Computed values

With ωB97M-V/SMD//B3LYP-D4, we obtain for the intermediate in the aqueous cleavage of the Si-N bond of Si(NH2)-NH at a corner of the cage Si4(NH)6, whose other corners bear H (a cluster model of silicon nitride) by acid hydrolysis with H3O⁺ (3 further explicit waters, etchant at 1 mol/L, associative path; at this point: adduct) a Si-N Wiberg bond order (bond to the leaving group) of 0.42, an intrinsic atomic orbital charge on the central Si of 1.70 e, an intrinsic atomic orbital charge on the leaving N of -0.95 e and a Si-O Wiberg bond order (new bond) of 0.38.

With HSE06 on r²SCAN+rVV10 geometries, we obtain for wz-AlN:Mg,Ta with 25% Mg and 12.5% Ta as percentages of all cation sites ((0001) film at -1% biaxial strain, one quasi-random Al30Mg12Ta6N48 cell) (remark: this method missed its lab check) a calculated band gap (counting any defect levels) of 2.7 eV.

With HSE06 ΔSCF on r²SCAN geometries, we obtain for an In atom (neighbours O at 1.98, 2.05, 2.06, 2.25 and 2.32 Å; nearest metal Zn at 2.91 Å) in a-InGaZnO4 (cooling rate 3 K/ps) (defect-free, quenched sample 3) (remark: not checked against measurements; a learned potential made the glass) a core-level In 3d binding-energy shift (relative to its element's mean in the defect-free film) of -0.32 eV.

With HSE06 hybrid DFT, we obtain for ZnO (wurtzite), Al content 8.33% of cation sites, compensating cation vacancies 4.17% of cation sites (stress-free, one quasi-random Zn42Al4O48 cell, single domain) (remark: the same calculation in r2SCAN+rVV10 missed its lab check) a piezoelectric constant d33 of 10.5 pm/V, a piezoelectric constant d31 of -4.9 pm/V, a piezoelectric constant d15 of -9.7 pm/V and a piezoelectric constant d33,f of a clamped film (along c) of 5.92 pm/V.

Calculations on the reaction Mo((CH3)3CNH)(NH)* → Mo((CH3)3CNH2)N* on Mo/N-terminated β-Mo2N(001) with harmonic transition-state theory on r²SCAN+rVV10//rev-vdW-DF2 (remark: the same calculation in rev-vdW-DF2 missed its lab check on barriers) yield a log10 of the forward rate constant in s⁻¹ (200 °C) of -12.0, a log10 of the forward rate constant in s⁻¹ (300 °C) of -7.5, a log10 of the forward rate constant in s⁻¹ (400 °C) of -4.3 and a log10 of the backward rate constant in s⁻¹ (300 °C) of 0.1.

With transition-state theory on rev-vdW-DF2//r²SCAN+rVV10, we obtain for HfI4 adsorbed on a full inhibitor layer of butylphosphonic acid (bound by BuPO3H2 + OH* → PC4H10O3* + H2O; 3.4 per nm²), less one molecule per cell, on a-SiO2 slab with 4.1 surface OH per nm² (1.45 nm² cell, gas at 10 Pa) (remark: not checked against measurements; one patch of a glass that a learned potential made; the slab has a lower form; with estimated vibrations) a log10 of the equilibrium fractional coverage by the intact molecule, ignoring reactions (250 °C) of 0.0.

Calculations on an O atom (bonded to Mo, and to Ta of the surface; one of 2 alike) of intact adsorbed MoO2Cl2 on clean c-TaN(100) with a distorted structure (coverage 0.65 per nm²) with RPBE ΔSCF on r²SCAN+rVV10 geometries (remark: not checked against measurements; the thin slab distorts; the surface is metastable, as it has a lower form; the slab is probably too thin, so it may be 0.4 eV off) yield a core-level O 1s binding-energy shift (relative to O bonded to Mo in gaseous MoO2Cl2, after adding the adsorbate-free surface's work function) of -4.93 eV.

With rev-vdW-DF2, we obtain for the reaction Ti(CH3CH(CH3)O)4* → Ti(CH3CH(CH3)O)3* + CH3CH(CH3)O* on Si-terminated C49-TiSi2(021) (axes a < c < b) (remark: this method puts whole depositions too far uphill) a reaction energy (each species adsorbed separately) of -0.75 eV.

With r²SCAN+rVV10, we obtain for a substrate-free SnO2 film (tetragonal rutile, P42/mnm) with (001) orientation and 3 layers of cations (bare) (remark: the same calculation in HSE06 missed its lab check; the k-mesh can miss a band edge) an ionisation energy (from the bulk band edge, mean of both faces) of 6.91 eV.

Calculations on the etch step (*Si)2(*SiH)Si(NH2) + H2O(g) + H2O(g) → (*Si)(*SiH)Si(NH2)(OH) + *SiH + H2O(g) (H2O breaking the Si-Si back bond, with a second H2O as the proton's relay) on silicon (100)-(2×1) surface whose dimers each carry one NH2 and one H, with NH2 always on the same side of the row (1.18 nm² cell) with r²SCAN+rVV10 (remark: its k-points omit Γ, so the gap may be too wide) yield a lowest unoccupied level of the slab (after the step, with any gaseous product gone, relative to vacuum) of -2.91 eV.

Calculations on an isolated pair of neutral Li and Ni atoms (lowest electronic state found, relative to the separate atoms) with scalar-relativistic CCSD(T) (remark: not checked against measurements) yield an interaction energy (0.3 Å apart) of 712.8 eV, an interaction energy (0.35 Å apart) of 479.8 eV, an interaction energy (0.4 Å apart) of 336.1 eV, an interaction energy (0.45 Å apart) of 243.5 eV, an interaction energy (0.5 Å apart) of 180.8 eV and an interaction energy (0.6 Å apart) of 103.1 eV.

With LAK + Landauer transport, we obtain for the bcc Mo(110) / Sc-terminated CrB-type ScSi(010) junction (listed from the bottom up, matched at 12:6 surface cells, strained by up to 1.7%, close-packed rows parallel) (remark: the same calculation in r2SCAN missed its lab check on sharp joins of pure metals; an idealized interface) a specific resistance of 3.06 fΩ m², a mean electron reflection probability (incident from the lower Mo) of 81.7 %, a mean electron reflection probability (incident from the upper ScSi) of 40.7 % and a Landauer conductance per area of 0.1999 ×10¹⁵ S/m².

With r²SCAN+rVV10, we obtain for a single Ru adatom on W(110) with Ge in a quarter of its top layer (remark: the added element's arrangement is assumed) a distance to the nearest W atom (at its lowest site) of 2.40 Å, a height above the clean surface's outermost atom (at its lowest site) of 1.38 Å, a Bader charge (at its lowest site) of -0.58 e and a magnitude of its Hirshfeld spin moment (at its lowest site) of 0.00 μB.

Calculations on an O vacancy near the interface of SiO2 on Si3N4 (0.2 Å into the amorphous Si3N4 from interface 1) with r2SCAN meta-GGA (remark: one site in one model; shallow levels aren't counted; the carrier is trapped on other atoms nearby) yield a stable charge with the Fermi level at the VBM of amorphous Si3N4 of 0.00 e and a stable charge with the Fermi level at the CBM of amorphous Si3N4 of -1 e.

With ωB97M-V/SMD//B3LYP-D4 with no outer waters, we obtain for NH3 binding to [Ru(NH3)4(H2O)2]³⁺ in water (giving [Ru(NH3)5(H2O)]³⁺ + H2O) (remark: this method missed its lab check; the method's mean absolute error on like measurements is 8.1 log units) a log10 of the binding constant at 25 °C of 8.4 and a standard Gibbs energy of reaction at 25 °C of -47.9 kJ/mol.

With RPBE//r²SCAN+rVV10, we obtain for the etch step *RuO2 + *Cl → RuO2Cl(g) (the Ru is an adatom, and takes Cl from the terrace) on Ru(0001) with 1.0 Cl per nm² on its terrace (1.01 nm² cell) (remark: not checked against measurements; a structure isn't fully relaxed; its electronic state is in doubt; the open-shell product is less sure) a desorption energy of the gaseous product of 2.45 eV.

Calculations on the ligand-exchange equilibrium [TaO(OH)3(H2O)2] + NH2OH ⇌ [Ta(NH2O)(OH)4(H2O)] + H2O in water (ligand, in any protonation state: hydroxylamine) with LC-ωPBE-D3(BJ)/SMD//B3LYP-D4 with no outer waters (remark: not checked against measurements, and ωB97M-V/SMD's mean absolute error on binding constants is 8.1 log units) yield a log10 of the equilibrium constant at 25 °C of 7.1.

With r2SCAN meta-GGA, we obtain for F (interstitial) at the CSL interface between MoSi2(110) (tetragonal) and TaN(0001) (WC prototype, Ta-terminated) (one solute atom per 0.71 nm², matched at 4:9 surface cells, rotated by 0.1°, TaN strained by 2.8% and 2.5%) (remark: this method missed its lab check; an idealized interface, with no sites tried inside the TaN; the host has moments that may be an artifact; the conductor would break within itself first) a Rice-Wang change in the work of separation per solute atom (negative if embrittling) (solute on the TaN fracture surface) of -3.63 eV and a change in the work of separation per area (solute on the TaN fracture surface) of -0.82 J/m².

Calculations on the reaction Si-C + HF → Si-F + H-C of one molecule with one Si-C bond in hydrogenated amorphous silicon carbide (SiC:H) with 42% H (modelled as Si40C44H60) (at one 1.9 Å bond picked for a low transition state, with the attacked Si bonded to 4 C, and the leaving C to 4 Si at angles of 86°, 121° and 122° to the bond) with r²SCAN+rVV10 (remark: the glass is a bond-switching model) yield a calculated gap of the cell at Γ (before the molecule comes) of 2.92 eV, a calculated gap of the cell at Γ (with the molecule beside it, before it reacts) of 2.92 eV, a calculated gap of the cell at Γ (at the transition state) of 2.90 eV and a calculated gap of the cell at Γ (in the product) of 2.81 eV.

Calculations on the second transition state for cleavage of the Y–O bond in the Y2O3 cluster model YCl2(H2O)-OY(OH)2(H2O) by HF2⁻ in water (3 further explicit waters, etchant at 1 mol/L, a path on which the metal first binds the new group; at this point: Y-F forms) with ωB97M-V/SMD//B3LYP-D4 yield a Y-O Wiberg bond order (bond to the leaving group) of 0.45, an intrinsic atomic orbital charge on the central Y of 1.26 e, an intrinsic atomic orbital charge on the leaving O of -0.83 e and a Y-F Wiberg bond order (forming bond) of 0.07.

With optB88-vdW//rev-vdW-DF2, we obtain for H2* on Al-terminated θ-CuAl2(001) (remark: the same calculation in rev-vdW-DF2 missed its lab check) an adsorption energy (negative if bound) of -0.06 eV.

With r²SCAN+rVV10, we obtain for wz-AlN:Sr,Hf with 25% Sr and 25% Hf as percentages of all cation sites (stress-free, one quasi-random Al24Sr12Hf12N48 cell) a mean Bader charge of Al of 2.48 e, a mean Bader charge of Sr of 1.43 e, a mean Bader charge of Hf of 2.27 e and a mean Bader charge of N of -2.16 e.

Calculations on gaseous GeCl3(acac) (name: (acetylacetonato)trichlorogermane) with ωB97M-V//ωB97X-D3(BJ) yield a C 2p share of the extra electron's orbital in the relaxed anion of 68 %, a O 2p share of the extra electron's orbital in the relaxed anion of 18 %, a H 1s share of the extra electron's orbital in the relaxed anion of 9 % and a root-mean-square radius of the extra electron's orbital in the relaxed anion of 2.0 Å.

Calculations on gaseous RuO2Cl2 (name: dichlorodioxoruthenium) with ωB97M-V//ωB97X-D3(BJ) (remark: not checked against measurements) yield an adiabatic ionization energy of 10.45 eV and an adiabatic electron affinity of 3.67 eV.